Calculated properties

Task: estimate the r²SCAN ΔSCF on r²SCAN+rVV10 geometries result for a Hf atom (bonded to 4 Cl, and to As of the surface) of intact adsorbed HfCl4 on clean (110)-oriented In0.5Ga0.5As surface (coverage 0.69 × 10¹⁴ cm⁻²) (remark: not checked against measurements; the alloy is an ordered stand-in; less sure, as electrons probably drifted into a level that the hole pulls down; less sure for a transition metal in a compound).
Answer: ΔEB(Hf 4f7/2) relative to Hf bound to 4 Cl in HfCl4(g) -2.38 eV and Hf 4f7/2 core-level shift minus its initial-state part, relative to Hf bonded to 4 Cl in gas-phase HfCl4 -2.24 eV

Q: What does r²SCAN + harmonic transition-state theory give for Cl interstitial migration in VN in P-6m2, hexagonal (Cl sitting on an N site, N displaced, slowest direction, in-plane (001)) (remark: not checked against measurements; the lowest interstitial has a host atom off its site, which may take a high barrier to reach; in the undisturbed crystal it would dissolve less, bind to vacancies much more strongly and perhaps move faster; the small cell strains the interstitial, raising its energy; the small cell strains the saddle, raising its energy; one saddle of the network is mostly a move of host atoms, with an assumed prefactor; a lower path may have been missed; most of the impurity would be trapped at vacancies, so a measured diffusivity would be lower)?
A: The log10 diffusivity (m²/s, T = 100 °C) is -77.6, the log10 diffusivity (m²/s, T = 400 °C) is -46.0, the log10 diffusivity (m²/s, T = 800 °C) is -31.3, the activation energy for diffusion from the Arrhenius slope at 400 °C is 5.26 eV and the log10 D0 (D0 in m²/s, T = 400 °C) is -6.6.

Q: What does HSE06 give for an Al dopant on a Ge site complexed with an Al dopant on a Ge site in rutile GeO2 (charge -1, spin 1/2, about Cs symmetry, nucleus: Ge with 6 O at 1.84 to 1.97 Å, 1.97 Å from the atom with the most spin) (remark: the isotropic part lacks core polarization)?
A: The smallest-magnitude principal value of the ⁷³Ge hyperfine tensor is 7.62 MHz, the principal HFCC A(⁷³Ge), intermediate in magnitude is 7.98 MHz and the largest-magnitude principal value of the ⁷³Ge hyperfine tensor is 8.73 MHz.

Task: estimate the harmonic transition-state theory on optB88-vdW//rev-vdW-DF2 result for the reaction Ti(N(CH3)2)2Cl2* → Ti(CH3NCH2)(N(CH3)2)Cl2* + H* on Al-terminated γ-TiAl(110) precovered with 6.6 H per nm² (periodic surface cell of 1.37 square nanometres) (remark: the same calculation in rev-vdW-DF2 missed its lab check on clean surfaces' barriers; the layer has a lower arrangement that the search missed; counts from the reactant's rearranged layer; the top may be too high, as its layer is in a higher form than the reactant's; may be too fast, as any rise to the separated fragments isn't counted).
Answer: log10 of the reactive sticking probability at 300 °C, assuming no blocking by the layer 0.0

Task: estimate the r²SCAN+rVV10 result for a surface N atom (bonded to 2 H and 3 Ti; donating 2 H bonds to N; 0.2 Å above the adsorbate-free surface's top heavy atom) beside intact adsorbed CO on NH/TiN(111) (1 ML, bulk-continuation N sites) (coverage 1.08 × 10¹⁴ cm⁻²) (remark: an idealized termination; a bond of the surface opens).
Answer: bond length d(N-H) 1.02 Å, shortest N–Ti bond length 2.12 Å, longest N–Ti bond length 2.28 Å and r(H···N) of the shortest donated H-bond 2.30 Å

Task: estimate the binary-encounter-Bethe (BEB) theory on G0W0 levels//ωB97X-D3(BJ) result for gaseous BMe2(OMe) (name: methoxydimethylborane) (remark: not checked against measurements).
Answer: energy of the electron-impact ionisation cross-section maximum 76 eV

Q: What does HSE06//r²SCAN+rVV10 give for initially bare Si(111), with adatoms and rest atoms (2×2), after adsorbing 5.2 Br per nm² (1.53 nm² cell) (remark: a rebuilt layer, which a real surface needn't reach; r2SCAN+rVV10 missed its lab check on level shifts)?
A: The shift of the vacuum level from the unmodified surface, relative to the potential deep in the slab is 0.58 eV.

Q: What does r²SCAN+rVV10 give for the band of the O-H stretch of weakly hydrogen-bonded OH bonded to two Hf (the higher in wavenumber of 2 such; 2 modes per cell) at the reacting site before the step O-H* + O-HfCl3* → (O)2HfCl2* + HCl (earlier: HfCl4 binds at O-H and loses Cl as HCl) on a-HfO2 terminated by OH at an areal density of 6.7 nm⁻² (slab model with a cell area of 1.2 nm²) (remark: such values missed their lab check in r2SCAN+rVV10; one small patch, and a learned potential made the glass)?
A: The intensity-weighted ⟨ν̃_harm⟩ is 3738 cm^-1 and the harmonic wavenumber ν̃ of the deuterated analogue (D instead of H) is 2720 cm^-1.

Q: What does r²SCAN+rVV10 give for a B adatom on Cu(100) (remark: not checked against measurements)?
A: The E_ads (vs. isolated atom, negative = bound) is -5.558 eV.

Q: What does r²SCAN+rVV10 give for a Sn dopant on a Te site in Bi3SbTe6 in R-3m, rhombohedral (chemically ordered alloy, 6c position with a first shell of 3 Bi at a mean radius of 3.07 Å)?
A: The Bader charge of the Sn atom in charge state +4 is 0.61 e, the Bader charge of the Sn atom in charge state 0 is 0.27 e and the Bader charge of the Sn atom in charge state -2 is 0.09 e.

Q: What does B3LYP-D4/C-PCM give for the first Ge-Si hydrolysis transition state (SiGe cluster model Ge(SiH3)(OH)F-SiH3, aqueous) (3 further explicit waters, in pure water, associative path; at this point: Ge-O forms and 2 H transfers)?
A: The Ge(central)–Si(leaving) bond length is 2.396 Å, the magnitude of the imaginary wavenumber is 685 cm^-1, the bond-forming Ge–O distance is 1.981 Å and the bond angle between the attacking and departing groups is 98 °.

Q: What does DD-RSH-CAM give for a Gd dopant on a Mo site in 2H-MoSe2 in P63/mmc, hexagonal (remark: this method missed its lab check)?
A: The highest thermodynamically stable charge state is 0.00 e.

Q: What does HSE06-D3(BJ)//r²SCAN+rVV10 give for the ligand transfer O* + BBr3 → O-BBr2* + Br*, which hands Br to a top Mg atom (originally bonded to 5 O) on bare MgO(100) (1.41 nm² cell) (remark: not checked against measurements; the ligand ends on another atom; the saddle may be that of another motion)?
A: The forward activation barrier starting from the adsorbed reactant is 0.79 eV, the transition-state energy relative to the separated reactants is -2.01 eV and the reverse activation barrier, Ea,rev is 0.08 eV.

Q: What does rev-vdW-DF2 give for an ordered monolayer of the phosphonic acid C6H7O3P (R-PO(OH)2 → RPO3H* + H*, R = phenyl, H* on a surface anion) on rutile SnO2, clean (110) surface (packing density 2.33 molecules/nm², 1 per supercell) (remark: not checked against measurements; sensitive to the slab's thickness; protons moved, so the layer isn't quite the equation's product)?
A: The energy of reaction per attached molecule starting from the unfunctionalised substrate and the gas (negative if downhill) is -3.90 eV and the reaction energy per unit area relative to the uncoated surface and gas-phase molecules (negative = favorable) is -9.1 eV/nm².

Task: estimate the r2SCAN result for a Zn atom (bonded to 3 O; to 4 O without the defect; 3.94 Å from the defect) at interstitial H (charge -1; as a hydroxyl; nearest metals Ga at 2.5 Å, Zn at 2.6 Å, Zn at 2.7 Å, Zn at 2.8 Å and Ga at 2.8 Å) in Ga-Zn-O in the amorphous phase (Ga:Zn at. ratio 1:2) (remark: such values missed their lab check; a learned potential made the glass; metals trap two of the electrons, and in HSE06 such forms are almost never as stable as charge +1).
Answer: nuclear quadrupole coupling constant C_Q of ⁶⁷Zn 38.1 MHz and EFG asymmetry parameter η 0.59

Task: estimate the transition-state theory on PBEsol with r²SCAN+rVV10's prefactor result for a single Ga adatom on bare anatase TiO2(101) (remark: the same calculation in r2SCAN+rVV10 missed its lab check on barriers).
Answer: site-to-site jump frequency per path along the easiest direction at 25 °C 550000 s⁻¹, site-to-site jump frequency per path along the easiest direction at 100 °C 1.3e+07 s⁻¹, site-to-site jump frequency per path along the easiest direction at 250 °C 4.5e+08 s⁻¹ and site-to-site jump frequency per path along the easiest direction at 400 °C 3.2e+09 s⁻¹

Q: What does r²SCAN + one-dimensional multiphonon theory with HSE06 coupling give for B on Ga's site next to Li on Ga's site in wurtzite GaN in P63mc (net spin 1 μB at charge +1 and 0 μB at charge 0, in a metastable form at charge 0) (remark: the same atoms are lower as another defect; the spin is unsure; the carrier changes its orbital on the way; other routes probably dominate; such values missed their lab check badly, and real capture can be far faster)?
A: The direct non-radiative multiphonon capture cross-section for electrons at 300 K, defect initially in charge state +1 is 1.7e-16 cm².

Q: What does r2SCAN give for vacancy-mediated Mg diffusion in Ti5Si3 in P63/mcm, hexagonal (substitutional on the Ti site, paired with V_Ti) (remark: a structure wasn't relaxed in its final electronic state)?
A: The m_Mg at the TS is 0 μ_B, the relaxation volume at the saddle point is 5.8 Å^3, the minimum Mg-Si distance at the transition state is 2.56 Å and the minimum Mg-Ti distance at the transition state is 2.77 Å.

Task: estimate the PBEsol result for the band of the scissor of NH2 bonded to Si (one mode per cell) at the reacting site after the step N-H* + SiMe3(NMe2) → N-SiMe3* + HNMe2 on β-Si3N4(10-10) with 4.5 NH2 and 4.5 NH per nm² (1.3 nm² cell) (remark: not checked against measurements; the product may have lower forms; rough, from few k-points).
Answer: IR band intensity per simulation cell (sum over both field directions parallel to the surface) 8.0 km/mol

Q: What does HSE06 give for an O monovacancy complexed with a C dopant on an Al site in corundum (Al2O3) (net spin moment: 0 μB for charge +3, 1 μB for charge +2, metastable defect configuration for charge +2) (remark: it has rearranged away from the named sites; one charge is never the lowest (negative U); an unsure charge correction)?
A: The ΔQ (+3/+2) is 1.89 amu^½ Å and the max. atomic displacement, +3/+2 is 0.23 Å.

Q: What does r²SCAN-D4//ωB97X-D3(BJ) give for the gas-phase ligand exchange Ni(acac)2 + Al(CH3)2Cl → Ni(acac)Cl + Al(acac)(CH3)2 (acac: acetylacetonate) (remark: not checked against measurements; a ground state's spin is unsure)?
A: The relative enthalpy of the triplet transition state for step 2 of 2 at 298 K (separated reactants = 0) is -87.2 kJ mol⁻¹.

Q: What does harmonic transition-state theory on r²SCAN+rVV10//rev-vdW-DF2 give for the reaction SiH3N(CH3)2* → SiH2N(CH3)2* + H* on Si-terminated tetragonal MoSi2(112) precovered with 3.6 (Cp) per nm² (1.65 nm² cell) (remark: the same calculation in rev-vdW-DF2 missed its lab check on clean surfaces' barriers; the layer rearranges into a higher form than its reference, and a lower one may exist; the search may have missed a lower arrangement of the layer; may be too fast, as any rise to the separated fragments isn't counted)?
A: The log10 kf(200 °C) in s⁻¹ is -1.3, the log10 kf(300 °C) in s⁻¹ is 0.6, the log10 kf(400 °C) in s⁻¹ is 2.0 and the log10 of the reactive sticking probability at 300 °C, assuming no blocking by the layer is -12.4.

Task: estimate the r²SCAN ΔSCF on r²SCAN+rVV10 geometries result for a surface Zr atom (bonded to 6 O, and to N of the adsorbate; 1.4 Å below the adsorbate-free surface's top heavy atom; one of 2 alike) beside intact adsorbed Zr(NEtMe)4 on ZrO2(-111) (monoclinic, hydroxylated, bridging OH at 4.5 nm⁻²) (coverage 0.75 × 10¹⁴ cm⁻²) (remark: its lab check passed, but had no case like this; a bond of the surface opens; less sure for a transition metal in a compound).
Answer: Zr 3d5/2 chemical shift referenced to the substrate's own Zr 3d5/2 line -0.09 eV, initial-state part of BE(Zr 3d5/2) − BE(substrate Zr 3d5/2) -0.02 eV and Zr 3d5/2 final-state shift vs. the substrate line -0.07 eV

Task: estimate the HISS + transition-state theory with r²SCAN prefactors result for H interstitial in amorphous In-W-O (In:W = 5:1) (165-atom model no. 5) (remark: a learned potential made the glass; the activation energy is too high, to judge by measurements on In-Ga-Zn oxides).
Answer: activation energy of the defect diffusion coefficient, charge +1, 100–400 °C 1.09 eV and log10 of the frequency factor D0 for diffusion in cm²/s, charge +1, 100–400 °C -1.3